rev-vdW-DF2 predicts that the formation of acac_ads and H_ads from Hacac_ads on the Ru(10-11) slab (Hacac: acetylacetone (enol), acac: acetylacetonate) has a O-H distance in the transition state (breaking bond) of 1.24 Å, a magnitude of the transition state's imaginary frequency (rigid slab) of 1317 cm-1, a net Bader charge on the adsorbate in the transition state of -0.88 e and a zero-point correction to the forward barrier of -0.20 eV.
rev-vdW-DF2 gives the reaction H2O* → OH* + H* on Mo(111) a O-H distance in the transition state (breaking bond) of 1.32 Å, a magnitude of the transition state's imaginary frequency (rigid slab) of 1384 cm-1, a net Bader charge on the adsorbate in the transition state of -0.47 e and a zero-point correction to the forward barrier of -0.18 eV.